Formula & Case & Method & Remark & Binding energy of the Cu 2p3/2 photoemission line (zero at the Fermi level, calibrated using one measured line) [eV] & E$_B$(Cu 2p3/2) − E$_B$(substrate Cu 2p3/2) [eV] \\
\hline
bare Cu(111) & surface Cu atom (bonded to 9 Cu, and to F of the adsorbate; 0.1 Å above the adsorbate-free surface's top heavy atom; one of 6 alike) beside intact adsorbed IF5, coverage 1.14 per nm² & PBEsol ΔSCF on r²SCAN+rVV10 geometries & its lab check passed, but had no case like this; partly dissociated, with a bond stretched by over 18% & 932.40 & -0.42 \\